r2SCAN with HSE06 band edges predicts that a substitutional Ni impurity at the Mg site (Ni_Mg) in double perovskite MgLa2GeO6 (remark: further charges may be stable) has a (0/2+) level relative to the valence band maximum of 1.53 eV, a (0/2+) level's depth below the conduction band minimum of 4.46 eV, a (2−/0) level relative to the valence band maximum of 4.93 eV and a (2−/0) level's depth below the conduction band minimum of 1.07 eV.
HSE06 gives a missing Cu atom (v_Cu) in AlCuTe2 in I-42d, tetragonal a (1−/0) level relative to the valence band maximum of 0.06 eV and a (1−/0) level's depth below the conduction band minimum of 2.21 eV.
r2SCAN with HSE06 band edges predicts that a substitutional Ba impurity at the Rb site (Ba_Rb) in ThRb2F6 in P-62m, hexagonal (remark: further charges may be stable) has a (0/1+) level relative to the valence band maximum of 7.01 eV and a (0/1+) level's depth below the conduction band minimum of 1.71 eV.
DD-RSH-CAM gives N vacancy in Mg8B5N10I in Imma (site 16j at 0.14 0.04 0.65) (remark: further charges may be stable) a (0/1+) level relative to the valence band maximum of 4.59 eV, a (0/1+) level's depth below the conduction band minimum of 0.77 eV, a (1−/0) level relative to the valence band maximum of 5.25 eV and a (1−/0) level's depth below the conduction band minimum of 0.12 eV.